Simulation summary

According to PET-OMAD-S (machine-learned potential), AuRhTa (I4mm, no. 107) has a heat of formation of -0.40 eV atom⁻¹.

At the r2SCAN meta-GGA level, Co₂Nb₂SiGe (Pmc2₁, no. 26) (superlattice period 4 + 4) shows a heat of formation of -0.58 eV atom⁻¹.

At the WC level, ZrPt2Ga (P63/mmc) (remark: doubtful: it includes the strain energy of another functional's geometry) shows a heat of formation of -1.02 eV atom⁻¹.

In the lab, LaI3 (Cmcm) shows a formation enthalpy of -668.9 kJ/mol (298 K). At the DFT (PBEsol) level, LaI₃ (P6₃/m, no. 176) shows a heat of formation of -1.78 eV atom⁻¹.

According to PET-OMat-S (machine-learned potential), PrSCl (P4/nmm, no. 129) has a heat of formation of -2.19 eV atom⁻¹.

According to HSE06 hybrid DFT, CrVN (P31m, no. 157) (superlattice period 1 + 1) has a heat of formation of -0.33 eV atom⁻¹.

At the OFR2 level, ScSbIn2O6 (R3) (1 + 1 superlattice) shows a heat of formation of -1.99 eV atom⁻¹.

According to DFT-LDA, Zn₅CdSe₃S₃ (R3, no. 146) (superlattice period 1 + 1) (remark: doubtful: it includes the strain energy of another functional's geometry) has a heat of formation of -0.71 eV atom⁻¹.

According to HSE06 hybrid DFT, AlPdMg₂ (P6₃/mmc, no. 194) has a heat of formation of -0.58 eV atom⁻¹.

According to MS1, Zr₃Pb (I4/mmm, no. 139) (remark: doubtful: it includes the strain energy of another functional's geometry) has a heat of formation of -0.25 eV atom⁻¹.

At the WC level, RhAl2 (Fm-3m) shows a heat of formation of -0.66 eV atom⁻¹.

According to HSE06 hybrid DFT, Mo₂V (P3̄m1, no. 164) has a heat of formation of -0.13 eV atom⁻¹.